OFR2 gives Pb2CaAsBr2Cl (P4/mmm) (in the unit cell of Pb2CaSbBr2Cl) a D(E) averaged from about 0.2 eV below to about 0.2 eV above EF of 0.089 states/eV per atom.
LDA gives ZrNbRu (I4mm) (in the unit cell of TaNbRu) a D(E) averaged from about 0.2 eV below to about 0.2 eV above EF of 0.486 states/eV per atom and an average band velocity magnitude at EF of 5.685 10⁵ m/s.
BEEF-vdW gives InGa2B2Sb5 (R3m) a D(E) averaged from about 0.2 eV below to about 0.2 eV above EF of 0.121 states/eV per atom.
rev-vdW-DF2 predicts that TiAgSn (F-43m) (remark: not the ground state) has a D(E) averaged from about 0.2 eV below to about 0.2 eV above EF of 1.414 states/eV per atom, an average band velocity magnitude at EF of 1.659 10⁵ m/s, a spin polarisation in the vicinity of the Fermi level of 60.69 % and a maximum atom-resolved spin moment of 0.504 μ_B.
AM05 gives Ta2NiSi2 (Immm) a D(E) averaged from about 0.2 eV below to about 0.2 eV above EF of 0.248 states/eV per atom.
LDA gives PtNi2Co3 (P4/mmm) a D(E) averaged from about 0.2 eV below to about 0.2 eV above EF of 1.317 states/eV per atom, a spin polarisation in the vicinity of the Fermi level of -74.10 % and a maximum atom-resolved spin moment of 1.656 μ_B.
PBEsol predicts that AlB3P2Sb2 (Cmm2) (at 12 GPa) has a D(E) averaged from about 0.2 eV below to about 0.2 eV above EF of 0.110 states/eV per atom.
rev-vdW-DF2 predicts that Fe2Pt3Ni (C2/m) has a D(E) averaged from about 0.2 eV below to about 0.2 eV above EF of 0.934 states/eV per atom, a spin polarisation in the vicinity of the Fermi level of -53.15 % and a maximum atom-resolved spin moment of 3.027 μ_B.
WC gives Zn3Ge (Pm-3m) a D(E) averaged from about 0.2 eV below to about 0.2 eV above EF of 0.359 states/eV per atom.
BEEF-vdW gives ordered Ta0.5Nb0.5Pt (C2/m) ((001) biaxial strain, ε = +2.4%) a D(E) averaged from about 0.2 eV below to about 0.2 eV above EF of 0.930 states/eV per atom, a ΔE vs. the undeformed cell of 23.36 meV per atom and an average in-plane normal stress (+ tensile, − compressive) of 8.998 GPa.
HSE06 gives Ti4N3O (Cmmm) (in the unit cell of Zr4N3O) a D(E) averaged from about 0.2 eV below to about 0.2 eV above EF of 0.330 states/eV per atom.
SOGGA11 predicts that OsPt5 (Cmmm) has a D(E) averaged from about 0.2 eV below to about 0.2 eV above EF of 1.298 states/eV per atom.
r2SCAN+SOC gives AgAlIn2 (Amm2) a D(E) averaged from about 0.2 eV below to about 0.2 eV above EF of 0.357 states/eV per atom and an average band velocity magnitude at EF of 11.12 10⁵ m/s.
r2SCAN gives W3Al2Si4 (C2) a D(E) averaged from about 0.2 eV below to about 0.2 eV above EF of 0.380 states/eV per atom.
optB86b-vdW predicts that BaMgAg (P4/nmm) has a D(E) averaged from about 0.2 eV below to about 0.2 eV above EF of 0.819 states/eV per atom.
AM05 predicts that Zr3N2 (R-3m) (at a pressure of 1.5 GPa) (remark: doubtful: the average over energy may be far from the value at the Fermi level itself, and can even change the other way) has a D(E) averaged from about 0.2 eV below to about 0.2 eV above EF of 0.552 states/eV per atom.
WC predicts that Ru (Pm-3n) has a D(E) averaged from about 0.2 eV below to about 0.2 eV above EF of 1.361 states/eV per atom.
BLYP gives Ag3AsSe4 (P-43m) (-2.4% equibiaxial strain in (111), other strain components zero) (remark: doubtful) a D(E) averaged from about 0.2 eV below to about 0.2 eV above EF of 0.657 states/eV per atom.
r2SCAN+SOC predicts that NiAl (P213) has a D(E) averaged from about 0.2 eV below to about 0.2 eV above EF of 0.331 states/eV per atom.
HSE06 gives HfWTi2C4 (R3m) (on the lattice of TaWTi2C4) a D(E) averaged from about 0.2 eV below to about 0.2 eV above EF of 0.161 states/eV per atom.
SCAN predicts that TiMoPtNi (Pmmm) has a D(E) averaged from about 0.2 eV below to about 0.2 eV above EF of 0.663 states/eV per atom and an average band velocity magnitude at EF of 4.177 10⁵ m/s.
r2SCAN+D3(BJ)-ATM+SOC predicts that SbB3P2As2 (P3m1) (in the unit cell of AlB3P2As2) has a D(E) averaged from about 0.2 eV below to about 0.2 eV above EF of 0.319 states/eV per atom.
PBEsol gives Co2NiZnN (P4/mmm) a D(E) averaged from about 0.2 eV below to about 0.2 eV above EF of 0.935 states/eV per atom, a spin polarisation in the vicinity of the Fermi level of -4.70 %, a shear modulus (VRH average) of 87.69 GPa, a VRH Young's modulus of 232.9 GPa, an elastic tensor component C11 of 381.8 GPa and an elastic tensor component C12 of 139.0 GPa.
PBEsol predicts that HfRu2In (Fm-3m) has a D(E) averaged from about 0.2 eV below to about 0.2 eV above EF of 1.082 states/eV per atom, an average band velocity magnitude at EF of 2.831 10⁵ m/s, a shear modulus (VRH average) of 84.40 GPa, a VRH Young's modulus of 222.4 GPa, an elastic tensor component C11 of 289.1 GPa and an elastic tensor component C12 of 159.8 GPa.
PBEsol gives NbCrN (P4/nmm) (-1% strain applied along the [001] axis) a D(E) averaged from about 0.2 eV below to about 0.2 eV above EF of 0.382 states/eV per atom, a ΔE vs. the undeformed cell of 1.819 meV per atom and an axial stress under uniaxial loading (tensile positive) of -5.132 GPa.
HISS+SOC gives MgAu2Al (P4/mmm) a D(E) averaged from about 0.2 eV below to about 0.2 eV above EF of 0.219 states/eV per atom and an average band velocity magnitude at EF of 12.65 10⁵ m/s.
revTPSS gives Zr2VN3 (Immm) a D(E) averaged from about 0.2 eV below to about 0.2 eV above EF of 0.415 states/eV per atom, a spin polarisation in the vicinity of the Fermi level of 27.71 % and a maximum atom-resolved spin moment of 1.692 μ_B.
r2SCAN+D3(BJ)-ATM predicts that Sc2AgAl (Cmcm) (on the lattice of Sc2AgZn) has a D(E) averaged from about 0.2 eV below to about 0.2 eV above EF of 0.660 states/eV per atom.
r2SCAN+SOC predicts that Mg2Au3Sb (P-3m1) has a D(E) averaged from about 0.2 eV below to about 0.2 eV above EF of 0.283 states/eV per atom.
HSE06 predicts that Cu3Al (P63/mmc) has a D(E) averaged from about 0.2 eV below to about 0.2 eV above EF of 0.270 states/eV per atom.
HSE06 gives CaMgLa2 (Fm-3m) a D(E) averaged from about 0.2 eV below to about 0.2 eV above EF of 0.739 states/eV per atom, an average band velocity magnitude at EF of 4.459 10⁵ m/s, a shear modulus (VRH average) of 17.67 GPa, a VRH Young's modulus of 43.88 GPa, an elastic tensor component C11 of 37.82 GPa and an elastic tensor component C12 of 23.60 GPa.
r2SCAN+rVV10 gives LaPtSn (P-6m2) a D(E) averaged from about 0.2 eV below to about 0.2 eV above EF of 0.444 states/eV per atom and an average band velocity magnitude at EF of 4.897 10⁵ m/s.